Calculated properties

PBE+D3(BJ) gives zinc blende InP (biaxially strained by -1.5% in the (001) plane) a lowest q = 0 optical phonon frequency ν_opt (minus sign if imaginary) of 299.9 cm⁻¹. PET-OMAD-S (machine-learned potential) gives 4H-Ge (biaxially strained by -4.5% in the (0001) plane) a lowest q = 0 optical phonon frequency ν_opt (minus sign if imaginary) of 43.17 cm⁻¹. PBEsol predicts that MgN2Sn (R3m) (with the lattice vectors of MgGeN2) has a lowest q = 0 optical phonon frequency ν_opt (minus sign if imaginary) of 70.27 cm⁻¹. EAM (force field) predicts that hcp Cu (at 3 GPa) has a lowest q = 0 optical phonon frequency ν_opt (minus sign if imaginary) of 107.2 cm⁻¹. LDA gives a sheet of MoSTe (ε_biax = +1.5% in plane) a lowest q = 0 optical phonon frequency ν_opt (minus sign if imaginary) of 162.9 cm⁻¹. PBEsol predicts that ordered Ga0.5Al0.5P0.5Sb0.5 (R3m) has a lowest q = 0 optical phonon frequency ν_opt (minus sign if imaginary) of 65.78 cm⁻¹. r2SCAN predicts that ordered AlSb0.25As0.75 (Pmm2) has a lowest q = 0 optical phonon frequency ν_opt (minus sign if imaginary) of 74.49 cm⁻¹. PET-OMat-S (machine-learned potential) predicts that GaLiP2Sr (I-4m2) has a lowest q = 0 optical phonon frequency ν_opt (minus sign if imaginary) of 76.12 cm⁻¹. LDA gives Rb2Te (P63/mmc) a lowest q = 0 optical phonon frequency ν_opt (minus sign if imaginary) of 42.18 cm⁻¹. MACE-MPA-0 (machine-learned potential) predicts that CdH2PbSn (P3m1) has a lowest q = 0 optical phonon frequency ν_opt (minus sign if imaginary) of -271.4 cm⁻¹. PBE gives Al2InP3 (Pmm2) a lowest q = 0 optical phonon frequency ν_opt (minus sign if imaginary) of 58.50 cm⁻¹, a one-third of the trace of the high-frequency dielectric tensor of 8.982 and a polarization-averaged long-wavelength refractive index of 2.997. r2SCAN predicts that fluorite O2Zr (at 12 GPa) has a lowest q = 0 optical phonon frequency ν_opt (minus sign if imaginary) of 289.6 cm⁻¹. PBEsol predicts that HfN (P6_3/mmc) (uniaxial [0001] strain of +2.4%) has a lowest q = 0 optical phonon frequency ν_opt (minus sign if imaginary) of 124.7 cm⁻¹. PET-OMat-S (machine-learned potential) predicts that AgAuLa2Sb4 (P-4m2) has a lowest q = 0 optical phonon frequency ν_opt (minus sign if imaginary) of 41.20 cm⁻¹. PET-OMat-S (machine-learned potential) gives HfMn5O6 (P-6) (remark: not the ground state) a lowest q = 0 optical phonon frequency ν_opt (minus sign if imaginary) of 85.67 cm⁻¹. PET-OMat-S+D3(BJ) (machine-learned potential) predicts that BIn5N6 (P31m) has a lowest q = 0 optical phonon frequency ν_opt (minus sign if imaginary) of 94.51 cm⁻¹.